Computed values

| compound | space group | theory | Fermi-level DOS including spin-orbit effects [per eV per atom] |
|---|---|---|---|
| PrRhSn | P-62m | r2SCAN meta-GGA | 0.78 |